| Crystal | Space group | Theory | Remark | Enthalpy of mixing ΔH_mix from the Pmmn end members MgThN₂ and ZnThN₂ [meV atom⁻¹] |
|---|---|---|---|---|
| MgZnTh2N4 | Pmm2 | LDA (VWN) | doubtful: it includes the strain energy of another functional's geometry | -9.192 |